First-principles data

- IrAl4 in C2/m, monoclinic: r2SCAN meta-GGA formation enthalpy -0.57 eV atom⁻¹
- Ta2CS2 in R-3m: DFT-LDA formation enthalpy -1.04 eV atom⁻¹
- CdSi5As2 in P-4m2, tetragonal: r²SCAN+rVV10 formation enthalpy -0.04 eV atom⁻¹
- Bi2Zn3O6 in I-43m, cubic: HSE06 hybrid DFT formation enthalpy -1.30 eV atom⁻¹